Compound & Symmetry & System & Functional & Remark & Volume per atom [Å³ per atom] \\
\hline
WMoS3Se & P3m1 & (0001) in-plane biaxial strain of -4.5% & GFN1-xTB (tight binding) & doubtful: it relaxed to a cell whose proportions differ from the given one's by over 8% & 16.4 \\
CdMnSe2 & Pm & - & GGA-PBEsol & - & 25.7 \\